[LDA] polar orthorhombic (Pca21) Hf0.75Zr0.25O2 with Al on 6.25% of the cation sites and compensating vacancies on 1.56% of the O sites, stress-free, one quasi-random Hf23Zr7Al2O63 cell: mean static permittivity (at fixed strain) = 24.1, static permittivity along the long axis a (at fixed strain) = 20.2, static permittivity along b (at fixed strain) = 24.3, static permittivity along the polar axis c (at fixed strain) = 28.0
[r²SCAN with HSE06 band edges + a polaron self-interaction correction] cubic ordered Mg0.25Zn0.75Se (#215), sodium atom occupying a zinc lattice site, alloy with ordered site occupancies (remark: the host's gap may be too narrow; this method missed its lab check): transition level above valence band (0/-1) = 0.53 eV, transition level below conduction band (0/-1) = 2.11 eV
[ωB97M-V/SMD//B3LYP-D4 with no outer waters] the aqueous conversion of [Pd(C3H2O4)2]²⁻ (square planar, singlet, ligand bound by 4 carboxyl O) to [Pd(C3H2O4)2(H2O)]²⁻ (square planar, singlet, ligand bound by 3 carboxyl O), balanced by liquid water; ligand, in any protonation state: malonate (remark: not checked against measurements): standard Gibbs energy change at 25 °C = 34.0 kJ/mol
[HSE] tetragonal strontium titanate, platinum atom occupying a titanium lattice site, charge -1, spin 1/2, about C1 symmetry, nucleus: Ti with 6 O at 1.81 to 2.06 Å, 3.94 Å from the atom with the most spin (remark: hardly checked against measurements for such a metal; some of the distortion may be the host's own): isotropic ⁴⁷Ti hyperfine coupling a = -7.40 MHz, axial ⁴⁷Ti hyperfine coupling b (A∥ = a + 2b) = -1.76 MHz